Simulation summary

Q: What does BLYP give for the (11-20) surface plane of BaPd2Ge (No. 194) (d_slab = 4.4 Å) (remark: doubtful)?
A: The density of states within about 0.2 eV of the Fermi level is 0.300 states/eV per atom.

Task: estimate the r2SCAN meta-GGA result for HfZr2NbN4 (No. 166).
Answer: density of states within about 0.2 eV of the Fermi level 0.345 states/eV per atom

Task: estimate the HSE06 hybrid DFT result for the (001) surface plane of HfCoSi (No. 62) (d_slab = 10.5 Å).
Answer: density of states within about 0.2 eV of the Fermi level 0.541 states/eV per atom

Task: estimate the HISS result for a (001) film of Hf2Pd2Au (about 10 Å thick (on the ordered crystal's own axes)).
Answer: density of states within about 0.2 eV of the Fermi level 0.410 states/eV per atom

Task: estimate the optB88-vdW result for LaIrSn3 (No. 107).
Answer: density of states within about 0.2 eV of the Fermi level 0.325 states/eV per atom

Task: estimate the r2SCAN meta-GGA result for SrZn3 (No. 166).
Answer: density of states within about 0.2 eV of the Fermi level 0.433 states/eV per atom and mean Fermi velocity 7.239 10⁵ m/s

Task: estimate the HISS result for the (010) surface plane of Ca2AlSi (No. 38) (d_slab = 6.6 Å).
Answer: density of states within about 0.2 eV of the Fermi level 0.401 states/eV per atom

Task: estimate the HSE12s result for the (001) surface plane of VAu8 (No. 139) (d_slab = 4.0 Å) (remark: not the ground state).
Answer: density of states within about 0.2 eV of the Fermi level 0.284 states/eV per atom and largest spin moment on one atom 2.753 μB

Q: What does DFT (PBEsol) give for the (010) surface plane of WMo2Ge4Si2 (No. 42) (d_slab = 12.1 Å)?
A: The density of states within about 0.2 eV of the Fermi level is 0.596 states/eV per atom.

Q: What does HSE06 hybrid DFT give for the (11-20) surface of Bi2SbTe (R-3m) (9.2 Å film) (remark: doubtful)?
A: The density of states within about 0.2 eV of the Fermi level is 0.341 states/eV per atom.

Task: estimate the r2SCAN+SOC result for the (100) surface of Ca2Pd2Ag (Immm) (8.9 Å film).
Answer: density of states within about 0.2 eV of the Fermi level 0.299 states/eV per atom

Q: What does r2SCAN+rVV10 give for the (0001) surface plane of Ba3MnN3 (No. 176) (d_slab = 5.4 Å)?
A: The density of states within about 0.2 eV of the Fermi level is 0.495 states/eV per atom, the spin polarisation near the Fermi level is 97.25 % and the largest spin moment on one atom is 0.457 μB.

Q: What does DFT (PBEsol) give for the (100) surface plane of LaRuNAs (No. 129) (d_slab = 4.0 Å)?
A: The density of states within about 0.2 eV of the Fermi level is 0.641 states/eV per atom.

Task: estimate the r2SCAN+D3(BJ) result for YB2C2 (No. 140).
Answer: density of states within about 0.2 eV of the Fermi level 0.159 states/eV per atom

Q: What does HSE06 hybrid DFT give for the (101) surface plane of Ta2Ge (No. 140) (d_slab = 8.0 Å)?
A: The density of states within about 0.2 eV of the Fermi level is 0.573 states/eV per atom.

Q: What does r2SCAN+SOC give for Ta3TiC4 (No. 166)?
A: The density of states within about 0.2 eV of the Fermi level is 0.289 states/eV per atom.

Task: estimate the r2SCAN+SOC result for Ba2PtSi (No. 38).
Answer: density of states within about 0.2 eV of the Fermi level 0.489 states/eV per atom

Q: What does DFT-LDA give for the (10-10) surface plane of Sc3AgIn2 (No. 164) (d_slab = 8.5 Å)?
A: The density of states within about 0.2 eV of the Fermi level is 1.113 states/eV per atom.

Task: estimate the vdW-DF3-opt1 result for the (11-20) surface of RbPdF6 (R-3m) (7.7 Å film).
Answer: density of states within about 0.2 eV of the Fermi level 1.520 states/eV per atom

Q: What does HSE06 hybrid DFT give for the (010) surface plane of Ag2ZnF5 (No. 63) (d_slab = 10.8 Å)?
A: The density of states within about 0.2 eV of the Fermi level is 0.302 states/eV per atom.

Task: estimate the HSE06 hybrid DFT result for the (100) surface plane of Cs2RbNbOF5 (No. 107) (d_slab = 13.3 Å) (remark: doubtful: the average over energy may be far from the value at the Fermi level itself, and can even change the other way).
Answer: density of states within about 0.2 eV of the Fermi level 0.575 states/eV per atom

Task: estimate the HISS result for the (110) surface of TaAuAg (P4/nmm) (6.0 Å film).
Answer: density of states within about 0.2 eV of the Fermi level 0.312 states/eV per atom

Q: What does HSE06 hybrid DFT give for the (110) surface of Co2ZnSi (P4/mmm) (15.2 Å film)?
A: The density of states within about 0.2 eV of the Fermi level is 0.304 states/eV per atom.

Task: estimate the TM result for Y5RhPd4 (No. 123).
Answer: density of states within about 0.2 eV of the Fermi level 0.607 states/eV per atom